Calculated properties

regular Si atom (as a self-trapping site) near the interface of SiO2 on Si(001) (model 3), 4.1 Å into the amorphous SiO2 from interface 2, at a site bonded to 4 O, Fermi level at the VBM of Si; HISS (remark: one site in one model; not checked against measurements); charge-state 0 formation energy measured from the as-built neutral site 0.00 eV
regular Zn atom (as a self-trapping site) near the interface of amorphous Al2O3 on amorphous InGaZn4O7, 0.4 Å into the amorphous InGaZn4O7 from interface 2, at a site bonded to 4 O, Fermi level at the VBM of amorphous InGaZn4O7; HSE (remark: one site in one model; not checked against measurements); charge-state 0 formation energy measured from the as-built neutral site 0.00 eV
a regular Hf atom (as a self-trapping site) near the interface of HfO2/SiO2 on Si(001) (model 2), 0.5 Å into the amorphous SiO2 from interface 2, the first interface of SiO2 with HfO2, at a site bonded to 5 O, Fermi level at the VBM of Si; r²SCAN (remark: one site in one model; not checked against measurements); charge-state 0 formation energy measured from the as-built neutral site 0.00 eV
a regular O atom (as a self-trapping site) near the interface of amorphous HfO2 on amorphous InGaZn4O7, 3.7 Å into the amorphous HfO2 from interface 1, at a site bonded to 2 Hf, Fermi level at the VBM of amorphous InGaZn4O7; r²SCAN (remark: one site in one model; not checked against measurements); charge-state +1 formation energy measured from the as-built neutral site -0.31 eV; charge-state 0 formation energy measured from the as-built neutral site 0.00 eV
a regular Ge-Ge bond near the interface of nitrided GeO2 on Ge(001), 1.1 Å into the Ge from interface 2, at a site bonded to 3 Ge + 1 N, Fermi level at the VBM of Ge; r²SCAN (remark: one site in one model; not checked against measurements); charge-state +2 formation energy measured from the as-built neutral site 1.45 eV; charge-state 0 formation energy measured from the as-built neutral site 0.00 eV